First-principles data

compound, symmetry, method, energy of formation [eV/atom], expt.
Li4BaAs2, R-3m, HSE06+D3, -1.04, -
Sr5PbGaN3 (strontium lead gallium nitride), No. 62, r2SCAN+rVV10, -0.75, -
Ti5CN4, R-3m, r2SCAN, -1.76, -
Cu7Se4 (copper selenide), No. 62, r2SCANh, -0.20, -
Y2ScInN4 (yttrium scandium indium nitride), No. 13, r2SCAN, -1.47, -
RbGdZnSe3 (rubidium gadolinium zinc selenide), No. 63, r2SCAN+rVV10, -1.62, -
zinc-blende CoO, -, r2SCAN+U+rVV10, -1.19, "CoO (cubic, Fm-3m): formation enthalpy -237.9 kJ/mol (298.15 K)"
NiCoTe4, P2/m, r2SCAN, -0.18, -
Na2Li9Ti19WB48, P6mm, r2SCAN, -0.87, -
BiMg4Se2I, I-4, r2SCAN, -0.98, -
CrRu12Ge10As, P3, r2SCANh, -0.29, -
Sr2Al2C2O, R-3m, r2SCAN, -1.00, -
Ti2BN, I41/amd, r2SCAN, -1.44, -
TlMgF3 (thallium magnesium fluoride), No. 194, r2SCAN, -3.07, -
Ti8P9, C2/m, r2SCAN, -1.16, -
Sc2O2Te, No. 11, r2SCAN, -3.06, -
CsTlGa2S4 (cesium thallium gallium sulfide), No. 15, r2SCAN, -1.02, -
CuGa15As15I, No. 8, r2SCANh, -0.42, -
LaZr2N3 (lanthanum zirconium nitride), No. 164, r2SCAN, -1.83, -
Sr6Ti5O14(O2)2, No. 14, r2SCAN+U, -3.18, -
Zn2Ta2NF11, No. 123, r2SCAN, -2.89, -
Ni21Sn2B20 (nickel tin boride), No. 139, r2SCAN, -0.21, -
La4PoTe5, Pmc21, r2SCAN+rVV10, -1.83, -
KZnF3 (potassium zinc fluoride), No. 194, PBEsol, -2.54, -